Computed values

Pb3SnS3Se (Cm), neutral Pb vacancy (site 6 of 6), 48-atom cell, from the pure elements by HSE (remark: doubtful: it includes the strain energy of another functional's geometry) -> E_form 1.39 eV
Ca2P3Rh7Sc (I-4m2), V_Rh^{×} (site 2 of 4), 26-atom supercell, referenced to the pure elements by HSE (remark: doubtful: it includes the strain energy of another functional's geometry) -> E_form 1.44 eV
Ag2Cu3NiSn2 (Pmm2), Ni_Cu^{×} (next to 4 Ag, 4 Cu and 4 Sn), 32-atom supercell, referenced to the pure elements by GGA-PBEsol -> E_form -0.16 eV
Sc2TeSe (R-3m), neutral Te vacancy, 28-atom cell, from the pure elements by PET-MAD-S 1.6 (machine-learned potential) -> E_form 3.46 eV
Al4AsGa4P7 (P1), V_Ga^{×} (site 3 of 4), 32-atom supercell, referenced to the pure elements by GGA-PBEsol -> E_form 4.34 eV
CaLaRh2 (P4/mmm), V_Rh^{×}, 32-atom supercell, referenced to the pure elements by r²SCAN -> E_form 0.62 eV
Al2Co3Hf (P-3m1), Hf_Al^{×} (next to 3 Al, 8 Co and 3 Hf), 36-atom supercell, referenced to the pure elements by r²SCAN -> E_form 0.66 eV
Al3InMg2O8 (C2/m), V_O^{×} (next to 1 Al), 28-atom supercell, referenced to the pure elements by MACE-MPA-0 (machine-learned potential) -> E_form 5.78 eV
Ga3Sb3Y10 (P-62m), H_i^{×}, 32-atom supercell, referenced to the pure elements by r²SCAN -> E_form -0.87 eV
Sc3RhGa2 (P4/mmm), neutral Ga vacancy, 24-atom cell, from the pure elements by r²SCAN -> E_form 1.38 eV
F7Na2NiV (Imma), neutral vanadium-on-Ni antisite, 44-atom supercell, referenced to the pure elements by GGA-PBEsol (remark: not the ground state; doubtful: two programs disagree under PBEsol) -> E_form -3.02 eV
Cd4Mg2S3Se3 (P3m1), Se_i^{×}, 36-atom supercell, referenced to the pure elements by SevenNet-0 (machine-learned potential) -> E_form 1.42 eV
TiAuAl2 (P4/mmm), neutral Au vacancy, 32-atom cell, from the pure elements by GGA-PBEsol -> E_form 2.69 eV
AlCaN3Si (P21), V_Si^{×}, 36-atom supercell, referenced to the pure elements by r²SCAN -> E_form 11.57 eV
Cr3Cu2SbSe8 (R-3m), V_Se^{×} (next to 3 Cr and 1 Cu), 28-atom supercell, referenced to the pure elements by r²SCAN -> E_form 2.41 eV
Ca6GeO8 (Fm-3m), Ge_Ca^{×}, 30-atom supercell, referenced to the pure elements by PET-OMat-S (machine-learned potential) -> E_form 4.28 eV
AlAuS2 (P42/m), V_S^{×}, 32-atom supercell, referenced to the pure elements by GGA-PBEsol -> E_form 1.96 eV
CaCl3Li (R3c), Li_Ca^{×}, 40-atom supercell, referenced to the pure elements by GGA-PBEsol -> E_form 4.90 eV
CSe3Te4Y8 (R-3m), C_Se^{×}, 32-atom supercell, referenced to the pure elements by r²SCAN -> E_form 2.58 eV
Al8P7As (Pm), neutral H interstitial, 32-atom cell, from the pure elements by GGA-PBEsol (remark: doubtful) -> E_form 1.69 eV
O5SrTiV (C2/c), Vac_V^{×}, 32-atom supercell, referenced to the pure elements by GGA-PBEsol -> E_form 4.39 eV
Mo2CuAl9 (P312), neutral Mo vacancy (next to 12 Al), 36-atom cell, from the pure elements by GGA-PBEsol -> E_form 2.88 eV
Ga8As3Sb5 (P1), neutral Ga vacancy (site 6 of 8), 32-atom cell, from the pure elements by HSE (remark: doubtful: it includes the strain energy of another functional's geometry) -> E_form 3.16 eV
Y2Sc2O (P4/mmm), neutral Sc vacancy (12-fold site), 30-atom cell, from the pure elements by GGA-PBEsol -> E_form 1.70 eV
InKP (C2/m), V_P^{×}, 36-atom supercell, referenced to the pure elements by HSE (remark: doubtful: it includes the strain energy of another functional's geometry) -> E_form 2.24 eV
AgAlGeS4 (I-4), V_S^{×}, 35-atom supercell, referenced to the pure elements by GGA-PBEsol -> E_form 2.14 eV
Mo2S7Ta2Te (P3m1), V_Mo^{×} (site 1 of 2), 36-atom supercell, referenced to the pure elements by r2SCAN+D3(BJ) -> E_form 6.31 eV
TaMo3Se4Te4 (Cm), neutral Te-on-Mo antisite (site 3 of 3), 24-atom cell, from the pure elements by rVV10 -> E_form 3.12 eV
Ga6InN7 (R3), V_Ga^{×} (site 2 of 2), 28-atom supercell, referenced to the pure elements by GGA-PBEsol -> E_form 7.46 eV
Ag4Al3 (R3), V_Al^{×}, 28-atom supercell, Ag-rich conditions by r2SCAN+SOC (remark: doubtful: it includes the strain energy of another functional's geometry) -> E_form 0.26 eV
ordered Mg0.5Zn0.5O (I-42d), V_O^{×}, biaxially strained by +0.75% in the (001) plane, supercell of 32 atoms, pure-element chemical potentials by GGA-PBEsol -> E_form 4.81 eV
GaAlSeS (P3m1), neutral S-on-Se antisite, 36-atom cell, from the pure elements by r2SCAN+D3(BJ) -> E_form -0.36 eV